Simulation summary

| Compound | Symmetry | System | Method | Remark | Result |
|---|---|---|---|---|---|
| Ag-Ir compound AgIr₃ | #221 | - | PET-OMat-S (machine-learned potential) | - | volume 15.2 Å³ per atom |
| Pd-Co compound PdCo₅ | #187 | iron substituting for cobalt (Fe_Co) (site 3 of 3), 20% Fe | DFT-PBE | - | density of states within about 0.4 eV of the Fermi level 1.008 states/eV per atom; spin polarisation near the Fermi level -62.10 %; net spin moment of the cell 9.637 μB; largest spin moment on one atom 2.688 μB |
| TiRh3 | Pm-3m | - | DFT-PBE | - | density of states within about 0.4 eV of the Fermi level 0.844 states/eV per atom |
| In3As2Sb | P1 | neutral In vacancy (site 5 of 6), 24-atom cell | DFT-PBEsol | - | calculated gap between filled and empty levels 0.000 eV |
| Zr₂CS MAX phase | - | neutral vacant sulfur site (Va_S), 32-atom cell, from the pure elements | DFT (LDA) | doubtful: it includes the strain energy of another functional's geometry | formation energy 4.93 eV |
| rhombohedral Bi | - | substitutional antimony (Sb_Bi), 12.5% Sb | DFT-PBEsol | doubtful | density of states within about 0.4 eV of the Fermi level 0.243 states/eV per atom |
| PtNiGeSi(100) surface | #31 | 5.3 Å film | DFT-PBEsol | - | work function 4.73 eV |
| ordered In₀.₆Al₀.₄P(11-20) surface | #160 | 8.2 Å film | DFT-PBE | - | electron affinity 3.98 eV |